We ran PBEsol on Zr3Si3N8 (R3, no. 146) and found that its directionally averaged hole effective mass (harmonic mean) is 1.460 m_0, its G_VRH is 72.45 GPa, its Young's modulus (Voigt–Reuss–Hill average) is 188.7 GPa, its elastic stiffness constant C11 is 251.1 GPa and its elastic stiffness constant C12 is 118.2 GPa. When W3MoTe8 (P-6m2, no. 187) (under uniaxial strain of -1.2% in the [11-20] direction) is calculated with PBE, the directionally averaged hole effective mass (harmonic mean) is 0.523 m_0.